Calculated properties

Task: estimate the HSE06 result for Ca3Tc2O7 (space group Cmc21).
Answer: Young's modulus calculated with HSE06 199 GPa, shear modulus 76.5 GPa, B (HSE06) 166 GPa and Poisson ratio of the polycrystal 0.300